1. an O vacancy near the interface of monoclinic HfO2(001) on amorphous SiO2, 2.6 Å into the monoclinic HfO2 from interface 2, at a site bonded to 4 Hf: DFT-HSE06 (remark: one site in one model; this method missed its lab check) vertical +2→+1 transition level above the VBM of monoclinic HfO2 5.24 eV, energy gained by relaxing the defect in charge state +1 from the geometry of charge state +2 1.41 eV, vertical +1→+2 transition level above the VBM of monoclinic HfO2 2.37 eV, energy gained by relaxing the defect in charge state +2 from the geometry of charge state +1 1.46 eV, mass-weighted atomic displacement on charge capture or emission, ΔQ (+2/+1) 4.8 amu^½ Å